Computed values

Co<sub>2</sub>NiAl<sub>4</sub> intermetallic (space group P4/mmm) by r²SCAN (remark: not an altermagnet) → spin polarisation of a current along its best direction 0.00 %, largest altermagnetic splitting 0.00 eV, mean altermagnetic splitting 0.000 eV
wurtzite MnSe by r²SCAN (remark: not an altermagnet) → spin polarisation of a current along its best direction 0.00 %, largest altermagnetic splitting 0.00 eV, mean altermagnetic splitting 0.000 eV
NaNiO2 (space group C2/c) by r²SCAN → spin polarisation of a current along its best direction 0.00 %, largest altermagnetic splitting 0.00 eV, mean altermagnetic splitting 0.000 eV, lead of the best altermagnetic order over the best other -0.6 meV per magnetic atom
Ir2FeGa (space group P42/mmc) by r²SCAN (remark: not an altermagnet) → spin polarisation of a current along its best direction 0.00 %, largest altermagnetic splitting 0.00 eV, mean altermagnetic splitting 0.000 eV
lanthanum cobalt iridium oxide La<sub>2</sub>CoIrO<sub>6</sub> (space group P2<sub>1</sub>/c) by r2SCAN+U (remark: not an altermagnet) → spin polarisation of a current along its best direction 0.00 %, largest altermagnetic splitting 0.00 eV, mean altermagnetic splitting 0.000 eV
PrTb<sub>2</sub>ScFe<sub>8</sub>Si<sub>4</sub>C<sub>4</sub> (space group C2/c) by r²SCAN → spin polarisation of a current along its best direction 26 %, largest altermagnetic splitting 0.39 eV, mean altermagnetic splitting 0.063 eV, lead of the best altermagnetic order over the best other 42.5 meV per magnetic atom
Fe2Al5 (space group P4/mmm) by r²SCAN (remark: not an altermagnet) → spin polarisation of a current along its best direction 0.00 %, largest altermagnetic splitting 0.00 eV, mean altermagnetic splitting 0.000 eV
sodium chromium chloride Na<sub>2</sub>CrCl<sub>4</sub> (space group P2<sub>1</sub>/c) by r2SCAN+U (remark: not an altermagnet) → spin polarisation of a current along its best direction 0.00 %, largest altermagnetic splitting 0.00 eV, mean altermagnetic splitting 0.000 eV
CuMnTeO4F2 (space group Pna21) by r2SCAN+U (remark: not an altermagnet) → spin polarisation of a current along its best direction 0.00 %, largest altermagnetic splitting 0.00 eV, mean altermagnetic splitting 0.000 eV
Mn<sub>6</sub>CN<sub>2</sub> (space group I4<sub>1</sub>/amd) by r2SCAN+rVV10 → spin polarisation of a current along its best direction 24 %
L10 CoNi (space group P4/mmm) by r²SCAN (remark: not an altermagnet) → spin polarisation of a current along its best direction 0.00 %, largest altermagnetic splitting 0.00 eV, mean altermagnetic splitting 0.000 eV